Simulation summary

| Compound | Symmetry | System | Theory | Result |
|---|---|---|---|---|
| SrPd5Ga2 | Immm | under biaxial strain of +2.4% in the (100) plane, other dimensions fixed | SevenNet-0 (machine-learned potential) | strain energy 15.33 meV atom⁻¹; half-trace of the in-plane stress tensor (compression negative) 5.155 GPa |
| ordered In0.4Ga0.6P0.8As0.2 | Cm | - | MACE-MPA-0 (machine-learned potential) | Debye temperature from elastic constants 323.3 K |
| Nb6Si2BC | C2/m | - | TM | mean density of states in a window of roughly ±0.2 eV centred on EF 0.405 states/eV per atom |
| GeBr3 | R-3 | - | HSE06+D3 | computed lowest direct bandgap 3.932 eV |
| LiNa2F6 | P321 | - | TPSS | mean density of states in a window of roughly ±0.2 eV centred on EF 1.723 states/eV per atom |
| Ta3CuAu2Zn6 | Cmmm | - | HSE06 | computed band-gap energy 0.0 eV |
| TiSn3SSe7 | P3m1 | at 3 GPa | r2SCAN+D3(BJ) | relative change in volume ΔV/V0 -7.444 % |
| CH3Cl3Sn | Pnma | shear strain of +3.6% between the [001] and [010] directions | r2SCAN+D3(BJ) | computed lowest direct bandgap 4.281 eV |
| K3Ag3SbAs | R3m | at 3 GPa | PBEsol | average volume per atom 26 Å³ per atom |
| ordered Mg0.5Cd0.25Zn0.25S | P3m1 | - | MACE-MPA-0 (machine-learned potential) | B0 56 GPa |
| Au3Hg4 | I4/mmm | - | PBEsol | formation enthalpy 0.1 eV per atom |
| Fe3As | P63/mmc | - | LDA | net magnetization 1.7 μB per atom |